DFT results

| Crystal | System | Method | Remark | Emission FWHM at 0 K for hole capture in charge state -3 [eV] |
|---|---|---|---|---|
| monoclinic HfO2 | Ta_Hf–Ba_Hf center, N↑ − N↓ equivalent to 1 μB at q = -2 and 2 μB at q = -3 | DFT-r2SCAN | the spin is unsure; the pair isn't bound at some charges; one charge would lose its carrier to a band; the host also self-traps holes; such values missed their lab check | 0.47 |